Computed values

We ran r2SCAN+rVV10 on monoclinic TlPbPO4 (P2_1/m) and found that its calculated band gap is 3.48 eV.